DFT results

a monoclinic Nb1 Ni1 O4(0 0 1) slab [No. 12] (18.4 Å thick layer) was studied in DFT-PBEsol, where its magnetic moment equals 0.07 μB/atom.
Within DFT (r2SCAN), a trigonal Ag4 Cu1 In3(11-20) slab [No. 156] (7.7 Å thick layer) is found to have a mean distance to the nearest neighbour of 2.724 Å, a distance between the film's outermost nuclei of 6.793 Å and a shortest distance between two atoms of 2.414 Å.
A sheet of NaSnBr3 [Cmc21] (1 layer) was studied in rVV10, where its cleavage energy equals 0.21 J/m2.
hexagonal Mg1 Y1 Zn1 [No. 189] was studied in hybrid DFT (HSE06) (remark: doubtful: it includes the strain energy of another functional's geometry), where its formation energy equals -0.31 eV/atom.
monoclinic C6 Ge6 Si3 Sn1 [No. 6] was studied in DFT (r2SCAN), where its mean distance from Si to its 3 nearest neighbours equals 1.955 Å and its mean distance from Sn to its 3 nearest neighbours equals 2.191 Å.
A W substitutional on Ta (W_Ta) in L12 TaCo3 [No. 221] (substitution level 1/8) was studied in PET-OMat-S (machine-learned potential), where its substitution energy equals 0.67 eV.
Within hybrid DFT (HSE06), a neutral Mo vacancy (V_Mo) (site 3 of 3) in monoclinic Mo3 S6 Te2 W1 [No. 6] (24-atom simulation cell, with respect to the elemental phases) (remark: doubtful: it includes the strain energy of another functional's geometry) is found to have a formation energy of 5.65 eV.
Ag2Cu4BiAsSe8 [Amm2] was studied in DFT (r2SCAN), where its formation energy equals -0.17 eV/atom.
The (0 1 0) surface of orthorhombic strontium iodide (SrI2) [No. 61] (7.6 Å thick layer) was studied in DFT-PBEsol, where its ionization potential equals 6.34 eV.
Within hybrid DFT (HSE06), a trigonal In2 Sn7(10-10) slab [No. 162] (4.9 Å thick layer) (remark: doubtful: the cells may differ in a second way, such as a distortion that only some of them made, so their differences needn't come from the stated change) is found to have a density of states within about 0.2 eV of the Fermi level of 0.518 states/eV per atom.
monoclinic silver aluminum telluride (AgAlTe2) [No. 14] was studied in DFT (r2SCAN), where its formation energy equals -0.39 eV/atom.
Within DFT (LDA), a tetragonal Ba1 Pt2 Zn4(1 0 0) slab [No. 136] (7.9 Å thick layer) is found to have a work function of 3.54 eV.
Within DFT-PBEsol, an orthorhombic Co1 Ni2 Pt3(0 1 0) slab [No. 65] (11.4 Å thick layer) is found to have a surface energy of 2.53 J/m2.
Within hybrid DFT (HSE06), a neutral Ge antisite on the Si site (Ge_Si) (site 2 of 5) in hexagonal Ge1 Si5 [No. 186] (48-atom supercell) is found to have a theoretical widest gap near the Fermi level of 0.933 eV and a theoretical gap between filled and empty levels of 0.933 eV.
Within hybrid DFT (HSE06), a tetragonal Al4 Co1 Ni2 Pt1(1 1 0) slab [No. 99] (10.2 Å thick layer) is found to have a density of states within about 0.2 eV of the Fermi level of 0.235 states/eV per atom, a spin polarisation near the Fermi level of -2.31 % and a largest spin moment on one atom of 1.693 μB.
Within DFT (r2SCAN), cubic Ge6 Ir7 Sc4 [No. 229] is found to have a density of states within about 0.4 eV of the Fermi level of 0.373 states/eV per atom.
The (100) surface of LaPdCuSn2 [P21/m] (9.1 Å film) was studied in r2SCAN+SOC, where its work function equals 4.13 eV.
Within hybrid DFT (HSE06), a trigonal F6 Ni2 Sr1(11-20) slab [No. 162] (10.4 Å thick layer) is found to have a largest spin moment on one atom of 1.797 μB.
A neutral O vacancy (V_O) (6-fold site) in a sheet of Cd2 H2 O3 (28-atom simulation cell, with respect to the elemental phases) was studied in r2SCAN+D4, where its formation energy equals 3.65 eV.
Within HISS, a rhombohedral C1 Ge1 Si3(11-20) slab [No. 166] (3.6 Å thick layer) (remark: doubtful) is found to have a density of states within about 0.2 eV of the Fermi level of 0.346 states/eV per atom.
Within r2SCAN+D3(BJ), a Sb substitutional on Se (Sb_Se) (site 4 of 4) in trigonal S2 Se4 Zr3 [No. 156] (substitution level 1/16) is found to have a lattice constant a of 3.743 Å, a lattice constant c of 18.39 Å, a mean distance from the doped site to its 3 nearest neighbours of 2.974 Å and a change in volume per atom of 0.700 %.
a tetragonal Te1 Ti2(1 0 1) slab [No. 139] (13.0 Å thick layer) was studied in r2SCAN+SOC, where its work function equals 2.71 eV.
Within DFT (r2SCAN), triclinic Al3 La4 O12 Y1 [No. 2] (remark: doubtful) is found to have a hole mass (harmonic mean over directions) of 1.132 m_e.
Within hybrid DFT (HSE06), the (010) surface of Sc3Rh [Pnma] (12.6 Å film) is found to have a work function of 2.97 eV.